Computed values

Hf2IrAgSn2 in R3m, neutral Hf self-interstitial (Hf(i)), 24-atom supercell, referenced to the pure elements; SCAN (remark: doubtful: it includes the strain energy of another functional's geometry); energy of formation 2.5 eV
La5Bi3 in P63/mcm; DFT (PBEsol) (remark: doubtful); N(E) within ~0.4 eV of E_F 1.009 states/eV per atom
Cd3AlGaSnO8 in Cm; MACE-MPA-0 (machine-learned potential); isotropic shear modulus μ (Hill approximation) 37.85 GPa; isotropic Young's modulus in the Voigt–Reuss–Hill (VRH) scheme 103.9 GPa; frequency of the highest optical mode at Γ in the computed cell 616.3 cm⁻¹; mixing enthalpy with respect to Cm Cd3Ga2SnO8 and Cm Cd3Al2SnO8 2.759 meV/atom; Poisson's ratio from the Hill-averaged bulk and shear moduli 0.372; longitudinal wave velocity of the polycrystalline aggregate 5.477 km s⁻¹
ScAuGe in F-43m, (110) surface plane, 6.7 Å slab; DFT (PBE); E_vac − E_F 4.4 eV
Sr6SiGeO2 in Imm2; DFT (PBEsol); calculated highest occupied to lowest unoccupied eigenvalue gap 0.078 eV
ilmenite sodium antimonate, (11-20) surface plane, 10.7 Å slab; r2SCAN meta-GGA; ionization energy 7.3 eV
AuBr in P42/ncm, sheet, 1 layer; PBE+D3(BJ); ionization energy 5.3 eV
BSb in F-43m, neutral Cu interstitial, 32-atom cell, B-rich; PBE+D3(BJ) (remark: doubtful: it includes the strain energy of another functional's geometry); energy of formation 3.1 eV
beta-quartz germanium dioxide in P6222; DFT (PBE) (remark: doubtful); nearest-neighbor distance averaged over all atoms 1.750 Å; average bond length from Ge to its 4 closest atoms 1.750 Å
SiGe3N4O2 in P1; DFT (PBE); mean atomic volume 14 A^3/atom
WSiC2 in P3m1, (11-20) surface plane, 4.6 Å slab; optB86b-vdW; N(E) within ~0.2 eV of E_F 0.432 states/eV per atom
CsI in Fm-3m, (110) surface, 5.4 Å film; DFT-LDA; CBM depth below vacuum 1.8 eV; vs observed: CsI (Pm-3m): electron affinity 0.1 eV